DFT results

At the r2SCAN+rVV10 level, a freestanding ZrO2 membrane with (100) faces and 6 cation layers, derived from the polar oIII polymorph (Pca2_1) (polar axis c, 1×2 cell, bare, doped with 1 N for O and 1 F for O per 51 Å² cell, dopants in the second cation layer) (remark: not checked against measurements; the doped film is only metastable; the k-mesh can miss a band edge) shows an E_vac − E_VBM at the surface closest to the dopants of 7.20 eV, an ionisation potential of the surface furthest from the dopants of 7.53 eV, a surface electron affinity on the side of the slab closer to the dopants of 3.53 eV, an electron affinity χ on the far side of the film of 3.86 eV and a theoretical electronic band gap (counting any surface states) of 3.7 eV.
According to r2SCAN+rVV10, an unsupported (100) nanosheet of 6 cation layers taken from the θ polymorph of Al2O3 (C2/m) (each face with 1 O swapped for 2 Cl apiece per 33 Å² cell, 2 × 1 lateral supercell, indexing cell 11.8 × 2.9 × 5.6 Å) (remark: the same calculation in HSE06 missed its lab check; the k-mesh can miss a band edge) has an ionization energy from the bulk VBM averaged over both surfaces of 9.59 eV.